Computed values

C10H8Br2Cl2CuN2 (P21/c) / r2SCAN+rVV10 / saturation magnetic polarisation J_s 0.035 T
AgBr₃Rb₂ (Pnma) / r2SCAN+rVV10 / C44 8.4 GPa / C55 8.2 GPa / C66 11.2 GPa
La2Rh3Si5 (Ibam) / DFT (r2SCAN) / DOS(E_F) 0.49 per eV per atom
F₄NpO₂Tl₂ (C2/m) / r2SCAN+U / formation enthalpy -2.66 eV atom⁻¹
AgBr₆LiPd (P-31c) / r2SCAN+rVV10 / m_h (∥ ab) 1.4 mₑ / hole effective mass along the c axis 0.76 mₑ
Sr2Pb2HoCu3O8 (P21/c) / DFT (r2SCAN) / electron effective mass along the b axis 0.71 mₑ / electron effective mass along c 0.72 mₑ / conduction-band effective mass along a 2.6 mₑ
AsAu₂Ba₂Sb (P-6m2) / hybrid DFT (HSE06) / bandgap calculated with spin–orbit coupling (SOC) 0.00 eV
CuF₂O₃Re (P2₁/m) / DFT (r2SCAN) / electric field gradient (EFG) V_zz at copper nuclei -4.42 ×10²¹ V/m² / quadrupole asymmetry parameter for copper 0.18 / abs(C_Q) for Cu 23.5 MHz / highest nuclear quadrupole resonance frequency of copper 11.8 MHz / electric field gradient (EFG) V_zz at rhenium nuclei 14.5 ×10²¹ V/m² / quadrupole asymmetry parameter for rhenium 0.59
MnZn₃ (P6₃/mmc) / DFT (r2SCAN) / C11 146 GPa / C12 67.8 GPa / C13 55.2 GPa / C33 201 GPa / C44 45.2 GPa
B₄HfSc (Immm) / DFT (r2SCAN) / CIELAB lightness L* 70 / color coordinate a* -3 / CIELAB b* -6 / chroma in the CIE L*a*b* colour space 6
CoGeMg (P4/nmm) / DFT (r2SCAN) / CIELAB lightness L* 71 / color coordinate a* 0.00 / CIELAB b* 5 / chroma in the CIE L*a*b* colour space 5
Fe₃GeMn₂ (I4₁/amd) / DFT (r2SCAN) / mean imaginary part of the interband dielectric function from 800 to 2500 nm 47